| formula | symmetry | case | theory | remark | result |
|---|---|---|---|---|---|
| O4SiZr | I41/amd, No. 141 | Ta interstitial defect (Ta_i) | r2SCAN with HSE06 band edges | a lower state may be missing; spin-orbit coupling matters here, and is left out; less sure for a partly filled d or f shell; the host's gap may be too narrow | (+/2+) thermodynamic transition level above the valence band edge 4.42 eV; (+/2+) thermodynamic transition level below the conduction band edge 2.03 eV; (0/+) thermodynamic transition level above the valence band edge 5.00 eV; (0/+) thermodynamic transition level below the conduction band edge 1.45 eV |
| cristobalite-like GeSe2 | I-42d | Ru on Ge's site | G0W0@r2SCAN + r2SCAN+rVV10 relaxation energies | less sure for a partly filled d or f shell; a lower state may be missing; a charge may not be stable; not converged with the cell's size; not checked against measurements | (2-/-) thermodynamic transition level above the valence band edge 2.17 eV; (3-/2-) thermodynamic transition level above the valence band edge 2.34 eV |
| monoclinic O2Zr | P21/c, No. 14 | Y incorporated on the Zr sublattice next to Y incorporated on the Zr sublattice (YZr–YZr), most stable geometry for each charge state | DD-r2SCAN | the pair may not be bound; its two charges lie on unlike sites or axes; not checked against measurements | (2-/0) thermodynamic transition level above the valence band edge 1.44 eV; pressure derivative of the (0/-2) level position above the valence-band maximum 8 meV/GPa; pressure coefficient of the depth of the (0/-2) charge transition level below the conduction band edge -6 meV/GPa |
| zinc blende AsGa | - | Ir incorporated on the Ga sublattice (IrGa), N↑ − N↓ equivalent to 0 μB at q = +2 and 1 μB at q = +1 | HISS | this method missed its lab check | (+/2+) thermodynamic transition level above the valence band edge 0.12 eV; (+/2+) thermodynamic transition level below the conduction band edge 1.60 eV |
| Ge atom dissolved interstitially in amorphous TiO2 | - | averaged over the lowest-energy site in each cell | DD-PBE0 on r2SCAN geometries | not checked against measurements; a learned potential made the glass; a charge between them is left out, as it didn't stay on the guest | (2+/4+) thermodynamic transition level above the valence band edge 3.10 eV |
| tetragonal O3SrTi | - | Os incorporated on the Ti sublattice (OsTi), N↑ − N↓ equivalent to 3 μB at q = +1 and 2 μB at q = 0 | HISS | depends on the cell's size; may include a distortion of the host itself; this method missed its lab check | (0/+) thermodynamic transition level above the valence band edge 3.02 eV; (0/+) thermodynamic transition level below the conduction band edge 1.04 eV |
| 4H-CSi | P63mc, No. 186 | Si-site vacancy next to B incorporated on the C sublattice (VSi–BC), hexagonal (h) Si site and quasicubic (k) C site, spin moment 1 μB (q = +2) and 0 μB (q = +1), metastable at q = +1 | r²SCAN | it has rearranged away from the named sites; a lower state was found; one charge is never the lowest (negative U); the same atoms are lower as another defect; this method missed its lab check | (+/2+) thermodynamic transition level above the valence band edge 0.96 eV; (+/2+) thermodynamic transition level below the conduction band edge 1.65 eV |
| Cu interstitial impurity inside a free-standing octahedral (1T) PtSe2 monolayer | - | - | dielectric-dependent range-separated hybrid r2SCAN | the same atoms are lower as another defect; such values missed their lab check | (0/+) thermodynamic transition level above the valence band edge 0.40 eV; (0/+) thermodynamic transition level below the conduction band edge 2.08 eV; ε(+1/0) − E_vac -6.04 eV; (-/0) thermodynamic transition level above the valence band edge 1.44 eV; (-/0) thermodynamic transition level below the conduction band edge 1.03 eV; ε(0/-1) − E_vac -5.00 eV |
| monoclinic HfO2 | - | Si incorporated on the Hf sublattice next to Si incorporated on the Hf sublattice (SiHf–SiHf), total magnetization (μB): 0 for q = -2, 1 for q = -3, metastable minimum for q = -2 | r²SCAN | one charge is never the lowest (negative U); the pair isn't bound at some charges; one charge would lose its carrier to a band; this method missed its lab check | (3-/2-) thermodynamic transition level above the valence band edge 4.59 eV; (3-/2-) thermodynamic transition level below the conduction band edge 0.00 eV |
| sapphire (Al2O3) | - | C incorporated on the Al sublattice (CAl), N↑ − N↓ equivalent to 1 μB at q = 0 and 0 μB at q = -1 | DD-r2SCAN | it has rearranged away from the named sites | (-/0) thermodynamic transition level above the valence band edge 6.25 eV; (-/0) thermodynamic transition level below the conduction band edge 3.89 eV |
| interstitial Ru inside the layer in free-standing monolayer 2H-WSe2 | - | - | rev-vdW-DF2 | the same atoms are lower as another defect; such values missed their lab check | (0/+) thermodynamic transition level above the valence band edge -0.12 eV; (0/+) thermodynamic transition level below the conduction band edge 1.72 eV; ε(+1/0) − E_vac -5.44 eV; (-/0) thermodynamic transition level above the valence band edge 1.14 eV; (-/0) thermodynamic transition level below the conduction band edge 0.46 eV; ε(0/-1) − E_vac -4.18 eV |
| AlSb | F-43m | Bi on Al's site | HSE06 | spin-orbit coupling matters here, and is left out | (0/+) thermodynamic transition level above the valence band edge 0.67 eV; (0/+) thermodynamic transition level below the conduction band edge 1.08 eV |
| wurtzite BeO | P63mc, No. 186 | Se incorporated on the O sublattice (SeO) | HSE06 | the carriers may be the host's own; the host's gap may be too narrow | (2-/0) thermodynamic transition level above the valence band edge 8.76 eV; (2-/0) thermodynamic transition level below the conduction band edge 0.81 eV |
| c-Si | - | substitutional C impurity next to a substitutional Au impurity (CSi–AuSi), most stable geometry for each charge state | r²SCAN | - | (0/+) thermodynamic transition level above the valence band edge 0.11 eV; pressure derivative of the (+1/0) level position above the valence-band maximum -1 meV/GPa; pressure coefficient of the depth of the (+1/0) charge transition level below the conduction band edge -17 meV/GPa |
| ferroelectric LiO3Ta | - | Ag incorporated on the Ta sublattice (AgTa) | DD-RSH-CAM | less sure for a partly filled d or f shell | (+/3+) thermodynamic transition level above the valence band edge 2.20 eV; (+/3+) thermodynamic transition level below the conduction band edge 4.34 eV; (-/+) thermodynamic transition level above the valence band edge 2.21 eV; (-/+) thermodynamic transition level below the conduction band edge 4.33 eV; (2-/-) thermodynamic transition level above the valence band edge 2.33 eV; (2-/-) thermodynamic transition level below the conduction band edge 4.22 eV |
| wurtzite OZn | P63mc, No. 186 | N incorporated on the O sublattice next to Ag incorporated on the Zn sublattice (NO–AgZn), most stable geometry for each charge state | HSE06 | not checked against measurements | (-/0) thermodynamic transition level above the valence band edge 1.29 eV; pressure derivative of the (0/-1) level position above the valence-band maximum 1 meV/GPa; pressure coefficient of the depth of the (0/-1) charge transition level below the conduction band edge 15 meV/GPa |